{"formula": "amorphous multicomponent oxide with In, Ga and Zn cations in a mole ratio of 4:2:3", "case": "In atom (bonded to 5 O; 3.90 Å from the defect) at an O vacancy holding two H (charge 0; as two H on metals; the missing O was bonded to 3 In and 1 Zn; nearest metals Zn at 2.1 Å, In at 2.2 Å, In at 2.3 Å, In at 2.5 Å and Zn at 3.1 Å)", "xc": "LAK on r²SCAN geometries", "remark": "such values missed their lab check, which had only other elements; a learned potential made the glass", "¹¹⁵In nuclear quadrupole coupling constant (C_Q) [MHz]": -128}
{"formula": "a-InGaO (In:Ga = 1:1)", "case": "In atom (bonded to 5 O; to 6 O without the defect; 2.20 Å from the defect) at an O vacancy (charge +2; the missing O was bonded to 2 In and 1 Ga; nearest metals In at 2.2 Å, In at 2.2 Å, Ga at 2.3 Å, Ga at 3.5 Å and Ga at 3.5 Å)", "xc": "LAK on r²SCAN geometries", "remark": "such values missed their lab check, which had only other elements; a learned potential made the glass", "¹¹⁵In nuclear quadrupole coupling constant (C_Q) [MHz]": 350}